| crystal | system | functional | remark | mixing energy relative to isostructural InTe and InS sheets [meV per atom] |
|---|---|---|---|---|
| ordered InTe₀.₅S₀.₅ | two-dimensional crystal | DFT-PBE | doubtful: the cell and its end members may not have kept one structure | 11.22 |
| In6TeS5 | sheet | DFT-HSE06 | doubtful: it includes the strain energy of another functional's geometry | 8.252 |
| In₆Te₅S | two-dimensional crystal | DFT-PBE | doubtful: the cell and its end members may not have kept one structure | 7.772 |